Computed values

- sapphire (Al2O3), (Cl_O + F_O) complex, charge +1, spin 1/2, about C1 symmetry, nucleus: Al with 5 O at 1.80 to 2.20 Å, with the most spin: PBEsol on HSE06 geometries (remark: this charge is never the stable one; the isotropic part lacks core polarization) ²⁷Al isotropic hyperfine coupling constant 611 MHz, ²⁷Al anisotropic hyperfine constant b (A∥ = a + 2b) 22.1 MHz
- AlN, (Y_Al + Zr_Al) complex, charge -1, spin 1, about Cs symmetry, nucleus: Al with 4 N at 1.83 to 1.90 Å, 3.2 Å from the atom with the most spin, mean of 2 alike: PBEsol on HSE06 geometries (remark: sensitive to the k-mesh; the isotropic part lacks core polarization) ²⁷Al isotropic hyperfine coupling constant 13.8 MHz, ²⁷Al anisotropic hyperfine constant b (A∥ = a + 2b) 0.79 MHz